Simulation summary

Ag₂CaS₂ (I4₁/amd, #141) by MS-PBEl (remark: doubtful: it includes the strain energy of another functional's geometry) → E_f -0.84 eV atom⁻¹
As2CuO4 (P4/ncc) by HSE (remark: not the ground state) → E_f -0.99 eV atom⁻¹